Calculated properties

When Sn3Pt3Zr2Hf [Amm2] is calculated with r2SCAN, the atomic volume is 20 A^3/atom.
We ran vdW-DF2 on MnF2Cl2 [P2/c] (at 4.5 GPa) and found that its net magnetic moment μ is 0.6 μB per atom.